Simulation summary

1. KPbCuBr5 (potassium lead copper bromide) in C2/c: r²SCAN+U+rVV10 3p orbital population per K atom (occupied states) 6.0, barycentre of the filled part of the K 3p band referenced to the valence band edge Ev -12.60 eV, 6s orbital population per Pb atom (occupied states) 1.9, barycentre of the filled part of the Pb 6s band referenced to the valence band edge Ev -6.58 eV, 6p orbital population per Pb atom (occupied states) 1.4, 3d orbital population per Cu atom (occupied states) 9.5
2. Na3Sc2NpS6 (sodium scandium neptunium sulfide) in C2/m: DFT (r2SCAN) hole effective mass mh* at 3° from [100] 3.2 m₀, hole mass 3° off the ab-plane normal 25 m₀, hole eff. mass (b direction) 33 m₀